{"compound": "AuBe", "space_group": "P213", "system": "(001) surface, 9.3 Å film", "method": "PBEsol+D3(BJ)", "remark": "doubtful: it includes the strain energy of another functional's geometry", "γ_surf [J/m^2]": 2.34}
{"compound": "TiVO4 (010)", "space_group": "#7", "system": "9.1 Å film", "method": "PBEsol", "γ_surf [J/m^2]": 0.70}
{"compound": "NbWO4 (100)", "space_group": "#65", "system": "7.0 Å film", "method": "r²SCAN", "remark": "doubtful: it includes the strain energy of another functional's geometry", "γ_surf [J/m^2]": 1.52}
{"compound": "chalcopyrite magnesium silicon arsenide (110)", "system": "10.5 Å film", "method": "PBEsol", "γ_surf [J/m^2]": 0.72}
{"compound": "cubic gallium phosphide (110)", "system": "11.5 Å film", "method": "PBEsol+D3", "γ_surf [J/m^2]": 1.05, "experiment": "surface energy = 1.9 J/m² (zinc-blende, (110) face)"}
{"compound": "β-copper(II) pyrophosphate (110)", "system": "15.6 Å film", "method": "MACE-MPA-0 (machine-learned potential)", "γ_surf [J/m^2]": 0.31}
{"compound": "ordered Sc0.75Al0.25N (11-20)", "space_group": "#166", "system": "6.3 Å film", "method": "SCAN", "remark": "doubtful: it includes the strain energy of another functional's geometry", "γ_surf [J/m^2]": 2.63}
{"compound": "Ni2Cu3 (110)", "space_group": "#139", "system": "5.3 Å film", "method": "MEAM (force field)", "γ_surf [J/m^2]": 1.53}
{"compound": "LaRhGe3", "space_group": "I4mm", "system": "(100) surface, 6.7 Å film", "method": "optB88-vdW", "remark": "doubtful: it includes the strain energy of another functional's geometry", "γ_surf [J/m^2]": 1.06}
{"compound": "orthorhombic iridium monosilicide (100)", "system": "8.4 Å film", "method": "r2SCAN+SOC", "remark": "doubtful: it includes the strain energy of another functional's geometry", "γ_surf [J/m^2]": 2.72}
{"compound": "C11b tungsten disilicide (100)", "system": "9.7 Å film", "method": "optB88-vdW", "γ_surf [J/m^2]": 2.72}
{"compound": "Sc2O3", "space_group": "P-3m1", "system": "(0001) surface, 16.7 Å film", "method": "rigid-ion Morse (force field)", "γ_surf [J/m^2]": 0.53}